MnPt5P (P4/mmm, no. 123), neutral Mn vacancy, 28-atom cell by hybrid DFT (HSE06) => density of states within about 0.4 eV of the Fermi level 0.411 states/eV per atom, spin polarisation near the Fermi level 4.65 %, net spin moment of the cell 14.83 μB, largest spin moment on one atom 4.457 μB
CaTaIr (P4/nmm, no. 129), (100) surface plane, 6.7 Å film by BEEF-vdW => density of states within about 0.2 eV of the Fermi level 1.284 states/eV per atom
LiCrBr4, two-dimensional structure by DFT (r2SCAN) => ionization energy 6.72 eV
ZrTaCSn (P-3m1, no. 164) by r2SCAN+D3(BJ) => energy of formation -0.68 eV/atom
Sc2NiIn8 (P4/mmm, no. 123), neutral B interstitial, 33-atom cell by DFT (r2SCAN) => largest shift of a host atom 0.306 Å
LaCuO3 (Ama2, no. 40), La-site Ca, 1 in 8 by hybrid DFT (HSE06) => substitution energy 4.21 eV
Li3Ag6Au2 (C2/m, no. 12) by DFT (r2SCAN) => mean distance from Au to its 12 nearest neighbours 2.854 Å, mean distance from Ag to its 12 nearest neighbours 2.858 Å
Ti2VMo2 (R-3m, no. 166), Ti-site Ta, 1 in 14 by optPBE-vdW (remark: doubtful: it includes the strain energy of another functional's geometry) => substitution energy 0.06 eV